a shorted capacitor of polar (Pca21) HfO2 (001) between W(110) electrodes, 8 cation planes thick, bcc W strained to fit the film, abrupt single-domain model, polarization counted from cubic fluorite, with 1/2 O added and 1/2 H added for each outermost cation at its top interface, polarized toward the top interface / r2SCAN+rVV10 (remark: not checked against measurements) / out-of-plane electric field in the film (negative if it opposes the polarization) 1.5 MV/cm
parallel-plate capacitor of wurtzite-type Al0.75Y0.25N(0001) with both Ni(111) plates grounded, sharp-interface monodomain model, 8 cation planes, ordered supercell with zigzag minority-cation chains, Ni (fcc, Fm-3m) strained to the film's in-plane cell / RPBE on r2SCAN+rVV10 geometries (remark: not checked against measurements) / out-of-plane electric field in the film (negative if it opposes the polarization) 2.2 MV/cm
wurtzite Ga0.67Sc0.33N(0001) thin film sandwiched between CoAl(110) electrodes under short-circuit conditions, 8 cation layers thick, ordered alloy with zigzag minority-cation chains, CsCl-type CoAl strained to match the film, abrupt interfaces, single domain / r2SCAN+rVV10 (remark: not checked against measurements; the electrode is strained by up to 6.6%) / out-of-plane electric field in the film (negative if it opposes the polarization) 4.4 MV/cm
wurtzite AlN(0001) capacitor with Ru(0001) electrodes under short-circuit boundary conditions, 8 cation planes thick, hcp Ru strained to fit the film, abrupt single-domain model, with 1 N added for each outermost cation at its top interface, polarized toward the top interface / TASK on r2SCAN+rVV10 geometries (remark: not checked against measurements) / out-of-plane electric field in the film (negative if it opposes the polarization) 0.8 MV/cm
ferroelectric o-phase (Pca21) ZrO2 (001) layer between two grounded Al (111) contacts, 8-cation-layer monodomain film, abrupt interfaces, face-centered cubic aluminum strained to match, cubic fluorite as the polarization reference / LDA on r2SCAN+rVV10 geometries (remark: not checked against measurements; the electrode is strained by up to 6.5%) / out-of-plane electric field in the film (negative if it opposes the polarization) 1.4 MV/cm
parallel-plate capacitor of wurtzite-type Al0.67Sc0.33N(0001) with both Pt(111) plates grounded, film 8 cation layers thick, zigzag-chain ordering of the rarer cation, fcc Pt coherently strained to the film, abrupt monodomain model, top electrode's interface-facing metal layer fully substituted by Ta, P pointing away from the bottom interface / r2SCAN+rVV10 (remark: not checked against measurements; an electrode reconstructed) / out-of-plane electric field in the film (negative if it opposes the polarization) -0.3 MV/cm
shorted capacitor of wurtzite Al0.67Sc0.33N (0001) on Al(111) and under Ru(0001), 8 cation planes thick, ordered alloy with zigzag chains of the rarer cation, fcc Al and hcp Ru strained to fit the film, abrupt single-domain model, polarized toward the top interface / PBEsol on r2SCAN+rVV10 geometries (remark: not checked against measurements; an electrode reconstructed) / out-of-plane electric field in the film (negative if it opposes the polarization) 4.0 MV/cm
a shorted capacitor of wurtzite Al0.86B0.14N (0001) between Ir(111) electrodes, 8 cation planes thick, ordered alloy with zigzag chains of the rarer cation, fcc Ir strained to fit the film, abrupt single-domain model / TASK on r2SCAN+rVV10 geometries (remark: not checked against measurements) / out-of-plane electric field in the film (negative if it opposes the polarization) -4.5 MV/cm
parallel-plate capacitor of wurtzite-type ZnO(0001) with both Cu(111) plates grounded, 8 cation layers, fcc copper pseudomorphic to the film, single ferroelectric domain, abrupt junctions / LDA on r2SCAN+rVV10 geometries (remark: not checked against measurements; sensitive to the k-mesh; a band edge is near the Fermi level in r2SCAN+rVV10, so carriers may spill into the film) / out-of-plane electric field in the film (negative if it opposes the polarization) 2.2 MV/cm
ferroelectric o-phase (Pca21) Hf0.5Zr0.5O2 (001) layer between two grounded Mo (110) contacts, 8 cation planes thick, ordered alloy, bcc Mo strained to fit the film, abrupt single-domain model, polarization counted from cubic fluorite, with 1/2 O removed and 1/2 F added for each outermost cation at its top interface, polarized away from the top interface / LDA on r2SCAN+rVV10 geometries (remark: not checked against measurements) / out-of-plane electric field in the film (negative if it opposes the polarization) 0.2 MV/cm
a shorted capacitor of tetragonal (P4mm) KNbO3 (001) between Ir-ended IrAl(001) electrodes, 16 cation planes thick, ending in NbO2 below and KO above, CsCl-type IrAl strained to fit the film, abrupt single-domain model, polarized toward the top interface, reached by spontaneous reversal from the opposite polarity / r2SCAN+rVV10 (remark: not checked against measurements; the electrode is strained by up to 6.1%; sensitive to the k-mesh; carriers spilled into the film in r2SCAN+rVV10, so barriers and fields reflect a pinned band edge, not the interface) / out-of-plane electric field in the film (negative if it opposes the polarization) -1.4 MV/cm
a shorted capacitor of polar (Pca21) Hf0.5Zr0.5O2 (001) between N-ended VN(111) electrodes, 8 cation planes thick, ordered alloy, rock-salt VN strained to fit the film, abrupt single-domain model, polarization counted from cubic fluorite / RPBE on r2SCAN+rVV10 geometries (remark: not checked against measurements; an electrode reconstructed; sensitive to spin) / out-of-plane electric field in the film (negative if it opposes the polarization) 8.2 MV/cm
a shorted capacitor of monoclinic (P21/c) Hf0.5Zr0.5O2 (001) between Ir(110) electrodes, 8 cation planes thick, ordered alloy, clamped to the polar phase's lattice, twofold axis a along the polar phase's long axis, fcc Ir strained to fit the film, abrupt single-domain model / PBEsol on r2SCAN+rVV10 geometries (remark: not checked against measurements) / out-of-plane electric field in the film (magnitude) 0.0 MV/cm
ferroelectric o-phase (Pca21) Hf0.5Zr0.5O2 (001) layer between two grounded Rh (111) contacts, 8 cation layers, ordered cation arrangement, fcc rhodium pseudomorphic to the film, single ferroelectric domain, abrupt junctions, P relative to centrosymmetric cubic fluorite / r2SCAN+rVV10 (remark: not checked against measurements; the electrode is strained by up to 5.4%) / out-of-plane electric field in the film (negative if it opposes the polarization) 3.2 MV/cm
shorted capacitor of tetragonal (P4mm) BaTiO3 (001) between Ru(0001) electrodes, 11 cation planes thick, ending in TiO2, hcp Ru strained to fit the film, abrupt single-domain model / TASK on r2SCAN+rVV10 geometries (remark: not checked against measurements; carriers spilled into the film in r2SCAN+rVV10, so barriers and fields reflect a pinned band edge, not the interface) / out-of-plane electric field in the film (negative if it opposes the polarization) -1.9 MV/cm
parallel-plate capacitor of wurtzite-type Al0.67Sc0.33N(0001) with both Mo(110) plates grounded, 8 cation planes thick, ordered alloy with zigzag chains of the rarer cation, bcc Mo strained to fit the film, abrupt single-domain model, with 1/3 H added for each outermost cation at its top interface, polarized toward the top interface / TASK on r2SCAN+rVV10 geometries (remark: not checked against measurements) / out-of-plane electric field in the film (negative if it opposes the polarization) 1.8 MV/cm